First-principles data

When an indium atom occupying a tungsten lattice site (site 1 of 2) in WSiC2 (space group P3m1, no. 156) (sublattice concentration 1/8) is calculated with vdW-DF-cx (remark: doubtful: it includes the strain energy of another functional's geometry), the substitution energy E_sub is 1.75 eV. We ran DFT-PBEsol on a strontium atom occupying a thorium lattice site in ThPt2 (space group Fd-3m, no. 227) (sublattice concentration 1/8) and found that its substitution energy E_sub is 0.31 eV.